Computed values

According to r²SCAN+rVV10 on rev-vdW-DF2 geometries, an ordered monolayer of the amine C4H11N (R-NH2 → RNH2*, R = butyl) on adsorbate-free Ni(111) surface (areal density 3.85 nm⁻², 1-molecule supercell) (remark: not checked against measurements) has a reaction energy per molecule relative to the uncoated surface and gas-phase molecules (negative = favorable) of -1.21 eV and a φ (uncoated substrate) of 5.01 eV.

At the optB88-vdW on rev-vdW-DF2 geometries level, an ordered monolayer of the thiol C6HF5S (R-SH → RS* + H*, R = pentafluorophenyl, H* on a surface anion) on clean wz-ZnO(10$\bar{1}$0) surface (areal density 2.39 nm⁻², 2-molecule supercell) (remark: not checked against measurements) shows a reaction energy per molecule relative to the uncoated surface and gas-phase molecules (negative = favorable) of -2.47 eV.

According to optB88-vdW on rev-vdW-DF2 geometries, an ordered monolayer of the amine C12H27N (R-NH2 → RNH2*, R = dodecyl) on bare GaN(10-10) (2.43 molecules per nm², 2 per cell) (remark: not checked against measurements; protons moved, so the layer isn't quite the equation's product) has a reaction energy per molecule relative to the uncoated surface and gas-phase molecules (negative = favorable) of -3.21 eV.

According to optB88-vdW on rev-vdW-DF2 geometries, an ordered monolayer of the thiol C6H6S (R-SH → RS* + ½ H2, R = phenyl) on clean RuAl(110) (areal density 3.99 nm⁻², 2-molecule supercell) (remark: not checked against measurements; r2SCAN+rVV10's magnetism here may be an artefact; a ring has leant over, and binds through its carbons) has a reaction energy per molecule relative to the uncoated surface and gas-phase molecules (negative = favorable) of -2.33 eV.

At the BEEF-vdW on rev-vdW-DF2 geometries level, an ordered monolayer of the thiol C6H6S (R-SH → RS* + H*, R = phenyl, H* on a surface anion) on bare rutile TiO2(110) (2.61 molecules per nm², 1 per cell) (remark: not checked against measurements; sensitive to the slab's thickness) shows a reaction energy per molecule relative to the uncoated surface and gas-phase molecules (negative = favorable) of -0.66 eV.

At the BEEF-vdW on rev-vdW-DF2 geometries level, an ordered monolayer of the thiol C12H26S (R-SH → RS* + ½ H2, R = dodecyl) on bare CoSi2(111), ending in a Si-Co-Si trilayer (areal density 4.1 nm⁻², 2-molecule supercell) (remark: not checked against measurements) shows a reaction energy per molecule relative to the uncoated surface and gas-phase molecules (negative = favorable) of -1.69 eV and a φ (uncoated substrate) of 5.37 eV.

At the BEEF-vdW on rev-vdW-DF2 geometries level, an ordered monolayer of the carboxylic acid C5H10O2 (R-COOH → RCOO* + ½ H2, R = butyl) on adsorbate-free Re(0001) surface (areal density 5.08 nm⁻², 1-molecule supercell) (remark: not checked against measurements) shows a reaction energy per molecule relative to the uncoated surface and gas-phase molecules (negative = favorable) of -1.39 eV and a φ (uncoated substrate) of 5.22 eV.

At the r²SCAN+rVV10 on rev-vdW-DF2 geometries level, an ordered monolayer of the thiol C11H25NS (R-SH → RS* + H*, R = 11-aminoundecyl, H* on a surface anion) on rutile SnO$_2$, clean (110) surface (areal density 4.66 nm⁻², 2-molecule supercell) (remark: not checked against measurements; sensitive to the slab's thickness) shows a reaction energy per molecule relative to the uncoated surface and gas-phase molecules (negative = favorable) of -2.29 eV.

At the optB88-vdW on rev-vdW-DF2 geometries level, an ordered monolayer of the phosphonic acid C7H9O3P (R-PO(OH)2 → RPO3H* + ½ H2, R = benzyl) on adsorbate-free Au(111) surface (areal density 3.92 nm⁻², 2-molecule supercell) (remark: not checked against measurements; without the herringbone reconstruction) shows a reaction energy per molecule relative to the uncoated surface and gas-phase molecules (negative = favorable) of -0.99 eV.

At the BEEF-vdW on rev-vdW-DF2 geometries level, an ordered monolayer of the phosphonic acid C8H19O3P (R-PO(OH)2 → RPO3H* + H*, R = octyl, H* on a surface anion) on bare RuO2(110) (3.4 molecules per nm², 2 per cell) (remark: not checked against measurements; r2SCAN+rVV10's magnetism here may be an artefact; without spin, though the layer may be magnetic) shows a reaction energy per molecule relative to the uncoated surface and gas-phase molecules (negative = favorable) of -2.85 eV.

At the BEEF-vdW on rev-vdW-DF2 geometries level, an ordered monolayer of the aminosilane C10H17NSi (O-H* + R-SiMe2(NMe2) → O-SiMe2R* + HNMe2, R = phenyl) on hydroxylated α-Al2O3(1-102), with 4.1 terminal OH and 4.1 bridging OH per nm² (2.05 molecules per nm², 1 per cell) (remark: not checked against measurements) shows a reaction energy per molecule relative to the uncoated surface and gas-phase molecules (negative = favorable) of -0.91 eV.

At the BEEF-vdW on rev-vdW-DF2 geometries level, an ordered monolayer of the phosphonic acid C10H6F17O3P (R-PO(OH)2 → RPO3* + H2, R = 1H,1H,2H,2H-perfluorodecyl) on bare Ag(111) (2.78 molecules per nm², 1 per cell) (remark: not checked against measurements) shows a reaction energy per molecule relative to the uncoated surface and gas-phase molecules (negative = favorable) of -0.44 eV and a φ (uncoated substrate) of 4.65 eV.